First-principles data

Task: estimate the Boltzmann equation in PET-MAD, on a structure that the potential relaxed and DFT didn't result for Zn₂TaN₃ (space group #119) (temperature: 300).
Answer: mean LTC at room temperature (phonon Boltzmann equation, machine-learned force field) 6.79 W/m-K, largest eigenvalue of the κl tensor at room temperature (MLIP + BTE) 8.92 W/m-K, lowest directional lattice thermal conductivity at room temperature from the Boltzmann transport equation with a machine-learning interatomic potential 2.55 W/m-K, ratio of largest to smallest principal lattice thermal conductivity at room temperature from the phonon Boltzmann equation with a machine-learnt potential 3.50, directionally averaged lattice thermal conductivity κL of the isotopically pure crystal at room temperature from the phonon BTE with an ML potential 6.92 W/m-K and MLIP-BTE average phonon linewidth normalized by frequency at room temperature 2.23 %

Task: estimate the r2SCAN result for the (101) surface of Fe2CoRh (space group P4/mmm).
Answer: work function φ 4.43 eV